DFT results

Q: What does r2SCAN meta-GGA give for a (201)-oriented NbFe4Si2 surface [#136] (remark: perhaps lowered by a distortion)?
A: The surface energy γ is 2.13 J/m².

Q: What does r2SCAN meta-GGA give for a (11-1)-oriented BeV2O6 surface [#3] (remark: may be polar)?
A: The surface energy γ is 0.74 J/m².

Q: What does r2SCAN meta-GGA give for a (111)-oriented U4Co3Ni surface [#115]?
A: The surface energy γ is 2.20 J/m².

Q: What does r2SCAN meta-GGA give for a (001)-oriented K2NiF4-type C2S surface?
A: The surface energy γ is 0.90 J/m².

Task: estimate the r2SCAN meta-GGA result for the (010) surface of Sc2TiMn3Si3 [Amm2].
Answer: surface energy γ 1.88 J/m²

Task: estimate the r2SCAN meta-GGA result for a (301)-oriented ordered K0.75Na0.25AgNO3F surface [#1].
Answer: surface energy γ 0.26 J/m²

Q: What does r2SCAN meta-GGA give for a (101)-oriented FeAl2Ge surface [#136]?
A: The surface energy γ is 1.29 J/m².

Q: What does r2SCAN meta-GGA give for a (11-23)-oriented Nb2Mn3Si surface [#194]?
A: The surface energy γ is 2.48 J/m².

Q: What does r2SCAN meta-GGA give for a (20-21)-oriented ScRe2Os2B3C2 surface [#194]?
A: The surface energy γ is 2.94 J/m².

Task: estimate the r2SCAN meta-GGA result for a (011)-oriented Y12MnCo4Pb surface [#71].
Answer: surface energy γ 1.12 J/m²

Task: estimate the r²SCAN+rVV10 result for a (11-22)-oriented TaMnFe3Ge surface [#186].
Answer: surface energy γ 2.62 J/m²

Q: What does r2SCAN meta-GGA give for a (101)-oriented KAl3Si surface [#107]?
A: The surface energy γ is 0.62 J/m².

Q: What does r2SCAN meta-GGA give for a (0001)-oriented TcRu3 surface [#187]?
A: The surface energy γ is 2.62 J/m².

Task: estimate the r2SCAN meta-GGA result for a (122)-oriented WFe5P3 surface [#38].
Answer: surface energy γ 1.53 J/m²

Q: What does r2SCAN meta-GGA give for the (010) surface of Ir4As3 [Pnma]?
A: The surface energy γ is 1.19 J/m².

Task: estimate the r2SCAN meta-GGA result for a (111)-oriented Rb3AsTeS3 surface [#62] (remark: perhaps lowered by a distortion).
Answer: surface energy γ 0.19 J/m²

Task: estimate the r2SCAN meta-GGA result for a (112)-oriented Ti3Ir8Ga surface [#123].
Answer: surface energy γ 2.65 J/m²

Task: estimate the r2SCAN meta-GGA result for a (010)-oriented VB4 surface [#58].
Answer: surface energy γ 2.75 J/m²

Q: What does r²SCAN+rVV10 give for the (101) surface of TiMoCo2Ge2 [P-4m2] (no spin) (remark: may be polar)?
A: The surface energy γ is 2.60 J/m².

Task: estimate the r2SCAN meta-GGA result for a (0001)-oriented YFe3 surface [#166].
Answer: surface energy γ 1.62 J/m²

Q: What does DFT (PBEsol) give for a (001)-oriented LaTh3Cr8Si8 surface [#123]?
A: The surface energy γ is 1.93 J/m².

Task: estimate the r2SCAN meta-GGA result for the (100) surface of Ca2MnAl3 [C2].
Answer: surface energy γ 1.05 J/m²

Task: estimate the r2SCAN meta-GGA result for a (100)-oriented NaInS2 surface [#115] (remark: may be polar).
Answer: surface energy γ 0.75 J/m²

Task: estimate the r2SCAN meta-GGA result for a (110)-oriented Tl2GeS3 surface [#36] (remark: perhaps lowered by a distortion).
Answer: surface energy γ 0.14 J/m²